{"formula": "rhombohedral LaSb5O12(10-14) grown on tetragonal AlGaAs2(100) [zincblende (110)]", "xc": "r2SCAN+rVV10 with HSE06 band edges", "valence band lineup (LaSb5O12 measured from AlGaAs2) [eV]": -2.98, "conduction band lineup (LaSb5O12 measured from AlGaAs2) [eV]": -0.0263}
{"formula": "rhombohedral Al4C3(0001) grown on orthorhombic LaYO3(110)", "xc": "r2SCAN+rVV10 with HSE06 band edges", "valence band lineup (Al4C3 measured from LaYO3) [eV]": 2.07, "conduction band lineup (Al4C3 measured from LaYO3) [eV]": -2.14}
{"formula": "P-4m2 AlGaAs2(100) [zincblende (110)] on I-42d CuAlSe2(101), fit 3", "xc": "r2SCAN+rVV10 with HSE06 band edges", "valence band lineup (AlGaAs2 measured from CuAlSe2) [eV]": 0.380, "conduction band lineup (AlGaAs2 measured from CuAlSe2) [eV]": -0.180}
{"formula": "orthorhombic YF3(101) grown on InSe(0001) (P6_3/mmc)", "xc": "r2SCAN+rVV10 with HSE06 band edges", "valence band lineup (YF3 measured from InSe) [eV]": -4.78, "conduction band lineup (YF3 measured from InSe) [eV]": 4.41}
{"formula": "trigonal CaMg2Sb2(0001) grown on trigonal SrMg2Sb2(0001), coincidence cell 2", "xc": "r2SCAN+rVV10 with HSE06 band edges", "valence band lineup (CaMg2Sb2 measured from SrMg2Sb2) [eV]": 0.125, "conduction band lineup (CaMg2Sb2 measured from SrMg2Sb2) [eV]": 0.00446}
{"formula": "trigonal CaZn2P2(10-11) grown on tetragonal SnO2(100)", "xc": "r2SCAN+rVV10 with HSE06 band edges", "valence band lineup (CaZn2P2 measured from SnO2) [eV]": 3.39, "conduction band lineup (CaZn2P2 measured from SnO2) [eV]": 2.04}
{"formula": "trigonal HfS2(0001) grown on cubic CdSe(110)", "xc": "r2SCAN+rVV10 with HSE06 band edges", "valence band lineup (HfS2 measured from CdSe) [eV]": -0.482, "conduction band lineup (HfS2 measured from CdSe) [eV]": -0.0259}
{"formula": "cubic Rb2Se(111) grown on hexagonal MoS2(0001)", "xc": "r2SCAN+rVV10 with HSE06 band edges", "valence band lineup (Rb2Se measured from MoS2) [eV]": 0.877, "conduction band lineup (Rb2Se measured from MoS2) [eV]": 2.06}
{"formula": "I41/amd TiO2(101) on I4/mcm Ba3SiO5(110)", "xc": "r2SCAN+rVV10 with HSE06 band edges", "valence band lineup (TiO2 measured from Ba3SiO5) [eV]": -0.900, "conduction band lineup (TiO2 measured from Ba3SiO5) [eV]": -2.25}
{"formula": "chalcopyrite CuInTe2(001) grown on cubic LaP(100)", "xc": "r2SCAN+rVV10 with HSE06 band edges", "valence band lineup (CuInTe2 measured from LaP) [eV]": 0.389, "conduction band lineup (CuInTe2 measured from LaP) [eV]": 1.15}
{"formula": "orthorhombic RuSb2(101) grown on cubic Ag2O(100)", "xc": "r2SCAN+rVV10 with HSE06 band edges", "valence band lineup (RuSb2 measured from Ag2O) [eV]": 0.784, "conduction band lineup (RuSb2 measured from Ag2O) [eV]": 0.275}
{"formula": "Fm-3m Li2O(111) on Pnma GdScO3(110)", "xc": "r2SCAN+rVV10 with HSE06 band edges", "remark": "4f levels left out", "valence band lineup (Li2O measured from GdScO3) [eV]": -0.718, "conduction band lineup (Li2O measured from GdScO3) [eV]": -0.334}